Calculated properties

hybrid DFT (HSE06) gives Sb(Zr) in tetragonal ZrO2 (remark: this method missed its lab check) a maximum stable charge state, q_max of 1 e and a lowest thermodynamically stable charge state of -1 e.

ωB97M-V//PBE0-D3(BJ) gives the gas-phase reaction Ta(nPr)Cl4 → TaHCl4 + propene (remark: not checked against measurements) a ΔH_rxn at 298 K of 110.9 kJ/mol, a reaction free energy at 298 K and 1 bar of 60 kJ/mol, a reaction free energy at 500 K and 1 bar of 23 kJ/mol and a reaction free energy at 700 K and 1 bar of -14 kJ/mol.

DFT (r2SCAN) predicts that a Ga atom (bonded to 5 O; 3.25 Å from the defect) at an O vacancy holding one H (charge +1; as H on metal; the missing O was bonded to 3 Ga; nearest metals Ga at 1.9 Å, Ga at 2.4 Å, Ga at 2.6 Å, Ga at 3.0 Å and Zn at 3.3 Å) in amorphous Ga-Zn oxide (Ga:Zn = 2:1) (remark: not checked against measurements; a learned potential made the glass; includes a lasting rearrangement of the glass; without the cell's charged background, about 0.2 eV higher per unit of positive charge; with the core hole its sign may differ) has an initial-state Ga 1s binding energy relative to the average for gallium in the defect-free film of -0.54 eV and a Ga 1s BE shift (initial state only, same atom, defective minus pristine) of -0.38 eV.

r2SCAN+rVV10 predicts that one Ru atom on free-standing pristine monolayer WSe2 in the 1H phase, under 4% biaxial tension (at its final position after adsorption) has a Bader charge on the Ru atom of 0.21 e, a Hirshfeld spin population of Ru, N↑ − N↓ of 1.53 μB, a total spin moment M_tot of 2 μB, a distance of closest approach between Ru and Se atoms of 2.40 Å and a distance of closest approach between Ru and W atoms of 2.66 Å.